Task: estimate the DFT (LDA) result for Ti4As4Te3Se [C2] (remark: doubtful: it includes the strain energy of another functional's geometry).
Answer: ΔE_mix vs. Immm TiAsTe and Immm TiAsSe 11.32 meV per atom

Q: What does hybrid DFT (HSE06) give for full-Heusler TiFe₂Ge [Fm-3m] (remark: without LO-TO splitting)?
A: The ω_max(Γ) is 323 cm^-1.

Q: What does DFT (r2SCAN) give for intermetallic VNi₂Al₂Ga [I4/mmm]?
A: The heat of formation is -0.49 eV atom⁻¹.

Task: estimate the rVV10 result for ordered W₀.₇₅Mo₀.₂₅SO [Pm] (uniaxial [100] strain of -3%).
Answer: average volume per atom 14.9 Å³ per atom

Task: estimate the DFT (r2SCAN) result for the lanthanum molybdenum gallium carbide LaMo₂Ga₂C [P4/mmm].
Answer: average volume per atom 17.3 Å³ per atom

Task: estimate the hybrid DFT (HSE06) result for TiNb₂CN₂ [P-3m1] (remark: without LO-TO splitting).
Answer: ω_max(Γ) 683 cm^-1

Task: estimate the DFT-PBEsol result for ordered Mg₀.₇₅Zn₀.₂₅O [Pmmm] (external pressure of 12 GPa).
Answer: frequency of the lowest Γ-point optical mode (negative values denote imaginary frequencies) 173.5 cm^-1, directionally averaged lattice thermal conductivity κL at 300 K 30.16 W/m-K and average κL at 300 K (isotopically pure) 31.83 W/m-K

Task: estimate the DFT-PBEsol result for intermetallic LaAl₄ [I4/mmm].
Answer: average volume per atom 20.8 Å³ per atom

Task: estimate the DFT-PBEsol result for cubic antiperovskite La₃AlN.
Answer: average volume per atom 25.4 Å³ per atom

Task: estimate the vdW-DF2 result for VReS₃Se [P3m1] (constrained to the WReS₃Se lattice) (remark: doubtful: the cells may be in different spin or electronic states, so their differences needn't come from the stated change).
Answer: electronic DOS in a window of about ±0.2 eV centered on the Fermi energy 0.907 states/eV per atom

Task: estimate the MS2 result for intermetallic CaRuPdIn [F-43m].
Answer: electronic DOS in a window of about ±0.2 eV centered on the Fermi energy 0.614 states/eV per atom and average Fermi velocity 4.727 10⁵ m/s

Q: What does r²SCAN-L give for NbSi [Pnma]?
A: The heat of formation is -0.50 eV atom⁻¹.

Task: estimate the optB88-vdW result for NbIrCuAl [F-43m].
Answer: electronic DOS in a window of about ±0.2 eV centered on the Fermi energy 0.212 states/eV per atom, average Fermi velocity 1.658 10⁵ m/s, arithmetic mean of the Voigt and Reuss shear moduli 27.18 GPa, E_VRH 77.91 GPa, stiffness matrix element C11 199.4 GPa and stiffness matrix element C12 192.6 GPa

Q: What does hybrid DFT (HSE06) give for ordered GaP₀.₇₅Sb₀.₂₅ [I-42m]?
A: The theoretical band gap Eg is 1.60 eV.

Q: What does DFT (r2SCAN) give for intermetallic IrCu₂ [Immm]?
A: The average volume per atom is 12.6 Å³ per atom.

Task: estimate the hybrid DFT (HSE06) result for intermetallic VPd₂Pt [P4/mmm] (-1.6% (100) biaxial strain).
Answer: theoretical band gap Eg 0.00 eV

Task: estimate the TPSSh result for the barium magnesium antimonide BaMg₂Sb₂ [P-3m1].
Answer: theoretical smallest direct gap 2.141 eV

Experiment gives Ga2Se3 (Cc) a band gap of 1.96 eV (β, 300 K, indirect, electroabsorption).
Q: What does DFT (LDA) give for monoclinic Ga₂Se₃?
A: The theoretical band gap Eg is 1.05 eV.

Q: What does SevenNet-l3i5+D3(BJ) (machine-learned potential) give for α-MgCl2 [R-3m] (+3.6% shear strain between [1-100] and [11-20])?
A: The strain energy Es is 2.435 meV per atom and the σ_shear is 0.986 GPa.

Q: What does hybrid DFT (HSE06) give for tetragonal WO₃ [P4/nmm] ((100) biaxial strain, ε∥ = -3.6%, ε⊥ = 0)?
A: The mean distance to the closest neighbouring atom is 1.791 angstrom, the shortest center-to-vertex distance in the W coordination polyhedron is 1.727 angstrom and the longest center-to-vertex distance in the W coordination polyhedron is 1.856 angstrom.

Task: estimate the MS-PBEl result for the copper sulfide CuS [Fm-3m].
Answer: electronic DOS in a window of about ±0.4 eV centered on the Fermi energy 0.519 states/eV per atom

Task: estimate the DFT-PBEsol result for ordered Ti₂Mo₀.₅W₀.₅Al₃ [C2/m] (uniaxial [010] strain of +1.6%).
Answer: average volume per atom 15.5 Å³ per atom

Q: What does DFT-PBEsol give for PbSn4S5 [C2/m]?
A: The heat of formation is -0.49 eV atom⁻¹.

Q: What does WC give for ordered CuIn₀.₅Al₀.₅Te₀.₅Se₁.₅ [P1] (remark: doubtful: the gap is so narrow that the bands may be inverted)?
A: The hole conductivity effective mass (directional harmonic mean) is 0.132 mₑ.